Calculated properties

hydroxylated cubic bixbyite In2O3(111) with 3.4 bridging OH groups per nm², reaction O-H* + O-InCl2* → (O)2InCl* + HCl (later ligand exchange; following O-H* + InCl3 → O-InCl2* + HCl; the grafted In is bonded to one O and one OH of the surface), 1.78 nm² cell by transition-state theory on r2SCAN+rVV10 (remark: this method missed its lab check on barriers; the products lie above the transition state) => decadic logarithm of the kinetic constant for passing over the barrier, k in s⁻¹, at 100 °C -15.6, decadic logarithm of the kinetic constant for passing over the barrier, k in s⁻¹, at 200 °C -9.5, decadic logarithm of the kinetic constant for passing over the barrier, k in s⁻¹, at 300 °C -5.5, decadic logarithm of the kinetic constant for passing over the barrier, k in s⁻¹, at 400 °C -2.7
NH2/H-terminated GaN(10-10) (one NH2 per surface Ga, one H per surface N), reaction N-H* + TiCl4 → N-TiCl3* + HCl (first ligand exchange), 0.99 nm² cell by transition-state theory on RPBE//r2SCAN+rVV10 (remark: r2SCAN+rVV10 missed its lab check on barriers; a higher saddle may lie on the way; this method's largest rise lies between other states) => log10(k/s⁻¹) from the adsorbed state at 100 °C 3.7, log10(k/s⁻¹) from the adsorbed state at 200 °C 5.5, log10(k/s⁻¹) from the adsorbed state at 300 °C 6.7, log10(k/s⁻¹) from the adsorbed state at 400 °C 7.5
hydroxylated α-cristobalite SiO2(101) (4.9 OH/nm², single silanols), etch step (*NH)SiF2(CH3) + HF(g) + H2O(g) → *NH2 + H2O(g) + SiF3(CH3)(g) (HF breaking the last Si-N back bond, with H2O as the proton's relay), 1.63 nm² cell by transition-state theory on RPBE//r2SCAN+rVV10 (remark: r2SCAN+rVV10 missed its lab check on barriers) => log10(k/s⁻¹) for barrier crossing from the adsorbed state at 25 °C -3.6, log10(k/s⁻¹) for barrier crossing from the adsorbed state at 250 °C 2.9, log10(k/s⁻¹) for barrier crossing from the adsorbed state at 600 °C 6.3
otherwise bare Ge(001)-(2×1), reaction SiHCl2* → SiHCl* + Cl* (decomposition of an adsorbed fragment; the group's Cl moves to a surface Ge atom that is bonded to its site, and its Si atom bonds to a surface Ge atom that is bonded to its site) at neighbouring atoms of two dimers in one row (Ge-SiHCl2 and Ge-H), 2.56 nm² cell by transition-state theory on r2SCAN+rVV10 (remark: this method missed its lab check on barriers; a state with two lone dangling bonds may have a lower, spin-polarized form; the reference surface relaxed to a lower form) => decadic logarithm of the kinetic constant for passing over the barrier, k in s⁻¹, at 300 °C 4.6, decadic logarithm of the kinetic constant for passing over the barrier, k in s⁻¹, at 400 °C 5.8, decadic logarithm of the kinetic constant for passing over the barrier, k in s⁻¹, at 500 °C 6.6
Si(100)-2×1 with the dangling bond of every dimer atom saturated by one H, etch step (*Si)2(*SiH)SiH + HCl(g) → (*Si)2SiHCl + *SiH2 (HCl breaking the Si-Si dimer bond; doped with P; P in place of a subsurface Si, two bonds from the site), 1.18 nm² cell by transition-state theory on r2SCAN+rVV10 (remark: this method missed its lab check on barriers; a state is metallic, and so sensitive to the k-mesh; for very heavy doping, and the dopant's effect is uncertain by about 0.1 eV) => log10(k/s⁻¹) for barrier crossing from the adsorbed state at 25 °C -7.0, log10(k/s⁻¹) for barrier crossing from the adsorbed state at 250 °C 1.5
θ-TaN(0001), with a full layer of NH in the places of the next N, reaction N-Ta(NtBu)(NEt2)2* + H → N-Ta(NtBu)(NEt2)* + HNEt2 (ligand's removal by a hydrogen atom; following N-H* + Ta(NtBu)(NEt2)3 → N-Ta(NtBu)(NEt2)2* + HNEt2; the grafted Ta is bonded to one N of the surface), 0.89 nm² cell by transition-state theory on r2SCAN+rVV10 (remark: not checked against measurements) => log10(k/s⁻¹) from the adsorbed state at 100 °C 0.5, log10(k/s⁻¹) from the adsorbed state at 200 °C 3.2, log10(k/s⁻¹) from the adsorbed state at 300 °C 5.0, log10(k/s⁻¹) from the adsorbed state at 400 °C 6.2
TiO2(101) (anatase), bare, reaction TiCl4 → TiCl3* + Cl* (dissociative adsorption), 1.16 nm² cell by transition-state theory on HSE06-D3(BJ)//r2SCAN+rVV10 (remark: r2SCAN+rVV10 missed its lab check on barriers) => log10(k/s⁻¹) from the adsorbed state at 100 °C 9.4, log10(k/s⁻¹) from the adsorbed state at 200 °C 10.3, log10(k/s⁻¹) from the adsorbed state at 300 °C 10.9, log10(k/s⁻¹) from the adsorbed state at 400 °C 11.3
β-Si3N4(0001) with OH and NH coverages of 6.0 and 6.0 nm⁻², etch step (*N)2(*NH)Si(OH) + HF(g) + HF(g) → (*N)(*NH)SiF(OH) + *NH + HF(g) (HF breaking the Si-N back bond (to *N), with a second HF as the proton's relay), 1.50 nm² cell by transition-state theory on HSE06-D3(BJ)//r2SCAN+rVV10 (remark: r2SCAN+rVV10 missed its lab check on barriers; a higher saddle may lie on the way; the saddle may be that of another motion; the surface is metastable, as it has a lower form) => log10(k/s⁻¹) for barrier crossing from the adsorbed state at 25 °C -11.5, log10(k/s⁻¹) for barrier crossing from the adsorbed state at 250 °C -1.3, log10(k/s⁻¹) for barrier crossing from the adsorbed state at 600 °C 4.2